Computed values

- Ni2InSn in Fm-3m, +2% biaxial strain in the (001) plane: vdW-DF-cx density of states within about 0.2 eV of the Fermi level 0.326 states/eV per atom, mean Fermi velocity 7.883 10⁵ m/s, energy relative to the unstrained cell 4.890 meV/atom, mean in-plane stress, positive in tension 2.464 GPa